Crystal & Space group & Functional & Atomic volume [Å³ per atom] \\
\hline
orthorhombic Co5CuTi6 & Cmmm & EAM (force field) & 14.3 \\